DFT results

rhombohedral AgInSe2(10-11) slab (space group R-3m, #166) / BEEF-vdW, on RPBE's structures / BEEF-vdW-computed energy of adsorption for OH 0.59 eV
monoclinic Mg3SeTe2 (space group Cc, #9) / r2SCAN+rVV10 / energy of the next band above the CBM at the same k-point, relative to the CBM 0.97 eV / smallest energy separation to the next band among states near the valence band maximum 0.00 eV / minimum eigenvalue of the hole effective-mass tensor 0.61 m0 / largest principal effective mass of holes 2.93 m0 / abs(Ev↑ − Ev↓) 0.00 eV / splitting between the top two valence bands at the VBM 0.07 eV
Bi5Zr5Se16 (space group Cm) / rev-vdW-DF2 / computed bandgap energy 0.00 eV
cubic O12TiV4 (space group P213, #198) / r²SCAN / net magnetic moment μ 0.00 μB/atom
rhombohedral B4Bi3Br5(12-32) slab (space group R3, #146) / r2SCAN+rVV10 (remark: perhaps lowered by a distortion) / surface formation energy 0.23 J m-2
orthorhombic Co2NiPt3 (space group Cmmm, #65) / r²SCAN / mean atomic volume 13.3 Å3/atom
hexagonal N2NbSc (space group P63/mmc, #194) / PBEsol / calculated density 6.51 g/cm³ / total density of states (TDOS) at EF 0.00 per eV per atom
Fe8Co2Ge (space group C2/m) / r²SCAN / maximum local magnetic moment 2.86 Bohr magnetons / volume magnetization μ0M 2.24 T / modulus of the electron spin polarization P(EF) 34 % / ferromagnetic stabilization energy relative to the lowest competing magnetic order 62 meV per magnetic atom
tetragonal Br2Cl2Cs2Mg (space group I4/mmm, #139) / r2SCAN+rVV10 / compression modulus 21 GPa
B2 AlCo / PBEsol / compression modulus 195 GPa [experiment: bulk modulus 162 GPa (CsCl type)]
trigonal Ba2NiO6Pt (space group P31m, #157), no spin / r2SCAN+U / mean atomic volume 14.4 Å3/atom
Ti2Os4SnGe (space group P4/mmm), (112) surface / r²SCAN / surface formation energy 2.31 J m-2